Calculated properties

r²SCAN+rVV10 gives AgSb2 (No. 14) an electron density of states mass of 0.48 m_e, an effective density of conduction states at 300 K of 8.4e+18 per cm³, a distance to the next conduction band of 0.00 eV, a hole mass of 0.30 m_e, a hole density of states mass of 0.69 m_e and an effective density of valence states at 300 K of 1.4e+19 per cm³. DFT (r2SCAN) gives Co5Al (No. 189) an elastic constant (C11) of 317 GPa, an elastic constant (C12) of 191 GPa, an elastic constant (C13) of 107 GPa, an elastic constant (C33) of 381 GPa and an elastic constant (C44) of 73.4 GPa. DFT (r2SCAN) predicts that KPrP4O12 (No. 15) has a mean Bader charge (K) of 0.91 e, a mean Bader charge (Pr) of 2.43 e, a mean Bader charge (P) of 3.88 e and a mean Bader charge (O) of -1.57 e. r²SCAN+U gives Ni2Mn3W(PO4)6 (P1) an elastic constant (C44) of 44.9 GPa, an elastic constant (C55) of 34.3 GPa, an elastic constant (C66) of 46.1 GPa, an elastic constant (C14) of -15.6 GPa, an elastic constant (C15) of 6.2 GPa and an elastic constant (C16) of -5.5 GPa.